Simulation summary

* La₃LuO₆ (space group P3m1, #156): DFT-r2SCAN (remark: doubtful: it includes the strain energy of another functional's geometry) ΔEf -3.8 eV atom⁻¹
* YGa₂AlN₄ (space group R3m, #160): DFT-PBE ΔEf -0.6 eV atom⁻¹
* Al2NP (space group Ima2): DFT-PBE (remark: doubtful: it includes the strain energy of another functional's geometry) ΔEf -0.7 eV atom⁻¹
* WMoS₄ (space group P6̄m2, #187): DFT-PBE (remark: doubtful: it includes the strain energy of another functional's geometry) ΔEf -0.9 eV atom⁻¹
* AgBiO₂ (space group P4mm, #99): SevenNet-l3i5 (machine-learned potential) ΔEf -0.6 eV atom⁻¹
* MoSeTe (space group P3m1, #156): DFT (LDA) ΔEf -0.3 eV atom⁻¹
* Hf₂ZrCr₂N₅ (space group I4/mmm, #139): WC (remark: doubtful: it includes the strain energy of another functional's geometry) ΔEf -1.3 eV atom⁻¹
* GeSiCSn (space group R3m): r2SCAN+rVV10 (remark: doubtful: it includes the strain energy of another functional's geometry) ΔEf 0.4 eV atom⁻¹
* Mg₆Mn₁₆Ge₆Si (space group Fm3̄m, #225): DFT-PBE ΔEf -0.1 eV atom⁻¹
* Al4B3P7 (space group Cm): DFT-PBE ΔEf -0.4 eV atom⁻¹
* PbCaTi₂O₆ (space group I4̄2m, #121): TPSS ΔEf -2.8 eV atom⁻¹
* ZrTi₂VSi₄ (space group Pmm2, #25): DFT-PBE ΔEf -0.5 eV atom⁻¹
* aluminum niobate (space group P4̄m2, #115): DFT-PBEsol ΔEf -2.7 eV atom⁻¹
* Cs₃LaBr₆ (space group Fm3̄m, #225): PET-OMAD-S (machine-learned potential) ΔEf -1.8 eV atom⁻¹
* Li8GeO6 (space group R-3): DFT-PBEsol ΔEf -1.9 eV atom⁻¹
* TaNbN2 (space group P-6m2): DFT-PBEsol (remark: doubtful: it includes the strain energy of another functional's geometry) ΔEf -1.3 eV atom⁻¹